Simulation summary

Calculations on V3FePt12 (space group P4/mmm) with PBEsol+DMFT yield a largest local d moment surviving at long times in the paramagnet of 2.828 μB and a maximum equal-time d-shell moment of 2.966 μB.
With PBEsol+DMFT, we obtain for silver on the magnesium site in MgMnAu2 (space group P4/mmm) (sublattice concentration 1/8) a largest local d moment surviving at long times in the paramagnet of 3.799 μB and a maximum equal-time d-shell moment of 3.885 μB.
With PBEsol+DMFT, we obtain for Fe3Ga (space group I4/mmm) a largest local d moment surviving at long times in the paramagnet of 2.262 μB and a maximum equal-time d-shell moment of 2.567 μB.
With PBEsol+DMFT, we obtain for the (001) surface of RuNbO4 (space group P-421m) (11.5 Å thick film) a largest local d moment surviving at long times in the paramagnet of 0.596 μB, a maximum equal-time d-shell moment of 1.488 μB and a quasi-particle mass in units of the bare band mass of 2.176.
Calculations on molybdenum on the gallium site in beta-gallium monoselenide (sublattice concentration 1/16) with PBEsol+DMFT yield a largest local d moment surviving at long times in the paramagnet of 2.054 μB and a maximum equal-time d-shell moment of 2.576 μB.
Calculations on zinc on the manganese site in hexagonal MnCoGe (sublattice concentration 1/12) with PBEsol+DMFT yield a largest local d moment surviving at long times in the paramagnet of 3.173 μB and a maximum equal-time d-shell moment of 3.402 μB.
Calculations on Cr3N (space group P6322) with PBEsol+DMFT yield a largest local d moment surviving at long times in the paramagnet of 0.380 μB, a maximum equal-time d-shell moment of 2.063 μB and a quasi-particle mass in units of the bare band mass of 1.489.
Calculations on the (11-20) surface of LaNiO3 (space group R-3c) (10.8 Å thick film) with PBEsol+DMFT yield a largest local d moment surviving at long times in the paramagnet of 0.718 μB, a maximum equal-time d-shell moment of 1.349 μB and a quasi-particle mass in units of the bare band mass of 3.841.
With PBEsol+DMFT, we obtain for neutral antisite arsenic on the chromium sublattice in CrAsTe (space group P213) (24-atom supercell) a largest local d moment surviving at long times in the paramagnet of 3.410 μB and a maximum equal-time d-shell moment of 3.613 μB.
With PBEsol+DMFT, we obtain for a neutral aluminum vacancy defect (next to 8 Al and 6 Cr) in Cr3Al4 (space group I4/mmm) (35-atom supercell) a largest local d moment surviving at long times in the paramagnet of 2.051 μB and a maximum equal-time d-shell moment of 2.698 μB.
With PBEsol+DMFT, we obtain for Co2Si3 (space group P-3m1) a largest local d moment surviving at long times in the paramagnet of 0.072 μB, a maximum equal-time d-shell moment of 1.288 μB and a quasi-particle mass in units of the bare band mass of 1.169.
With PBEsol+DMFT, we obtain for Mn2Al5Cd7 (space group C2) a largest local d moment surviving at long times in the paramagnet of 2.464 μB and a maximum equal-time d-shell moment of 2.908 μB.
Calculations on carbon on the nitrogen site (site 8 of 8) in ordered W1.5Mo1.5CrN4 (space group P3m1) (C doping level: 12.5%) with PBEsol+DMFT (remark: doubtful: differences from other cells or methods may come from unequal k-meshes, smearings or other settings) yield a largest local d moment surviving at long times in the paramagnet of 0.693 μB and a maximum equal-time d-shell moment of 2.021 μB.
With PBEsol+DMFT, we obtain for the (001) surface of manganese(IV) oxide (MnO2) (space group Fd-3m) (4.0 Å thick film) (remark: not the ground state) a largest local d moment surviving at long times in the paramagnet of 2.874 μB and a maximum equal-time d-shell moment of 3.095 μB.
Calculations on RuCoNiCu2Al5 (space group Amm2) with PBEsol+DMFT yield a largest local d moment surviving at long times in the paramagnet of 0.228 μB, a maximum equal-time d-shell moment of 1.348 μB and a quasi-particle mass in units of the bare band mass of 1.257.
With PBEsol+DMFT, we obtain for NiCu3Al2 (space group C2/m) a largest local d moment surviving at long times in the paramagnet of 0.213 μB, a maximum equal-time d-shell moment of 0.996 μB and a quasi-particle mass in units of the bare band mass of 1.503.
With PBEsol+DMFT, we obtain for Hf2ZrTaFe8 (space group P3m1) a largest local d moment surviving at long times in the paramagnet of 0.938 μB and a maximum equal-time d-shell moment of 2.035 μB.
Calculations on the (100) surface of Sr2NbO4 (space group I4/mmm) (6.0 Å thick film) with PBEsol+DMFT yield a largest local d moment surviving at long times in the paramagnet of 0.516 μB, a maximum equal-time d-shell moment of 1.516 μB and a quasi-particle mass in units of the bare band mass of 1.459.
With PBEsol+DMFT, we obtain for Ru3Rh4Co7 (space group P3m1) a largest local d moment surviving at long times in the paramagnet of 0.979 μB and a maximum equal-time d-shell moment of 1.713 μB.
With PBEsol+DMFT, we obtain for the (010) surface of CrIr2Rh (space group Ama2) (9.3 Å thick film) a largest local d moment surviving at long times in the paramagnet of 2.312 μB and a maximum equal-time d-shell moment of 2.983 μB.
Calculations on Ti2PtGe2 (space group P4/mbm) with PBEsol+DMFT yield a largest local d moment surviving at long times in the paramagnet of 0.219 μB, a maximum equal-time d-shell moment of 1.663 μB and a quasi-particle mass in units of the bare band mass of 1.237.
Calculations on gold on the iron site in FePt2Zn (space group P4/mmm) (sublattice concentration 1/8) with PBEsol+DMFT yield a largest local d moment surviving at long times in the paramagnet of 2.838 μB and a maximum equal-time d-shell moment of 2.981 μB.
With PBEsol+DMFT, we obtain for TiWCo4Ni2 (space group Pmm2) a largest local d moment surviving at long times in the paramagnet of 0.290 μB, a maximum equal-time d-shell moment of 1.603 μB and a quasi-particle mass in units of the bare band mass of 1.513.
With PBEsol+DMFT, we obtain for lanthanum on the titanium site in 1T-titanium disulphide (sublattice concentration 1/9) a largest local d moment surviving at long times in the paramagnet of 0.043 μB and a maximum equal-time d-shell moment of 1.446 μB.